DFT results

[SevenNet-l3i5 (machine-learned potential)] Ba2SrH3O3Br3 [R3, rhombohedral], +1% uniaxial strain along [11-20]: strain energy = 0.225 meV per atom, σ_uniaxial (tensile > 0) = 0.330 GPa
[DFT (r2SCAN)] InGa3AlSb5 [R3m, rhombohedral], -1% biaxial strain in the (0001) plane: strain energy = 2.201 meV per atom, mean biaxial stress (tension positive) = -1.188 GPa
[PET-MAD-S 1.6 (machine-learned potential)] normal spinel magnesium aluminium oxide, +1.6% uniaxial strain along [110], other dimensions held: strain energy = 2.610 meV per atom, σ_uniaxial (tensile > 0) = 5.543 GPa
[PBEsol+D3(BJ)] GaAlP2 [P-4m2, tetragonal], +3% uniaxial strain along [100]: strain energy = 6.845 meV per atom, σ_uniaxial (tensile > 0) = 3.642 GPa
[DFT-PBEsol] Cu2HgSiSTe2Se [Cm], +3.6% shear strain between [001] and [010]: strain energy = 2.455 meV per atom, shear stress σs = 0.920 GPa
[DFT (r2SCAN)] A15 V3Au, +1.2% biaxial strain in the (001) plane: strain energy = 5.284 meV per atom, mean biaxial stress (tension positive) = 4.884 GPa
[DFT-PBEsol] InAlB2N4 [Pm, monoclinic], -1.5% uniaxial strain along [001]: strain energy = 2.625 meV per atom, σ_uniaxial (tensile > 0) = -6.026 GPa
[DFT (r2SCAN)] scheelite-type calcium molybdenum oxide, -2% biaxial strain in the (001) plane: strain energy = 6.216 meV per atom, mean biaxial stress (tension positive) = -4.002 GPa
[rigid-ion Morse (force field)] SrSnO3 [Cmcm], -1.6% uniaxial strain along [100]: strain energy = 2.948 meV per atom, σ_uniaxial (tensile > 0) = -4.452 GPa
[r2SCAN+D3(BJ)-ATM] ZrSn2S3Se3 [P3m1], -0.75% uniaxial strain along [11-20]: strain energy = 0.505 meV per atom, σ_uniaxial (tensile > 0) = -0.880 GPa
[PBEsol+D3(BJ)] zinc-blende MgSe [F-43m], +1.2% biaxial strain in the (111) plane: strain energy = 1.838 meV per atom, mean biaxial stress (tension positive) = 0.983 GPa
[DFT-PBEsol] magnesium dioxide [Pa-3, cubic], -3% biaxial strain in the (001) plane, other dimensions held: strain energy = 20.60 meV per atom, mean biaxial stress (tension positive) = -11.89 GPa
[SevenNet-l3i5 (machine-learned potential)] GaAlNP [P3m1, trigonal], -2.25% uniaxial strain along [11-20], other dimensions held: strain energy = 3.530 meV per atom, σ_uniaxial (tensile > 0) = -3.259 GPa
[DFT (r2SCAN)] wurtz-kesterite CZSiS, +1.2% biaxial strain in the (100) plane: strain energy = 2.188 meV per atom, mean biaxial stress (tension positive) = 1.613 GPa
[DFT (r2SCAN)] SrYScTe4 [P2/m, monoclinic], +2.4% biaxial strain in the (001) plane: strain energy = 8.663 meV per atom, mean biaxial stress (tension positive) = 1.560 GPa
[DFT-PBEsol] carbon [Fd-3m, cubic], +2.4% uniaxial strain along [111]: strain energy = 11.39 meV per atom, σ_uniaxial (tensile > 0) = 26.93 GPa